When a single Bi adatom on bare CoSi2(111), ending in a Si-Co-Si trilayer (unreacted with the surface) is calculated with RPBE (remark: the same calculation in r2SCAN+rVV10 missed its lab check), the binding energy against the free atom (positive if bound) is 3.12 eV.